DFT results

compound  system  method  remark  log10 of the uptake rate on W(110) over that on HfO2 (150 °C)  log10 of the uptake rate on W(110) over that on HfO2 (250 °C)  log10 of the uptake rate on W(110) over that on HfO2 (350 °C)
pair of bare W(110) and, as its reference, amorphous HfO2 with 6.7 OH/nm²  initial uptake of tetrakis(dimethylamido)hafnium after the inhibitor benzaldehyde (100 Pa; a layer with a one-molecule gap in each cell wherever it stays), precursor partial pressure 10 Pa  transition-state theory on optB88-vdW//r2SCAN+rVV10 (no better than guessing on published processes)  r2SCAN+rVV10 missed its lab check on sticking probabilities; first steps on ideal surfaces, not a film's selectivity; one patch of a glass that a learned potential made; this approach missed its lab check on selectivity; uptake on W(110) may be too high  0.0  0.0  -0.8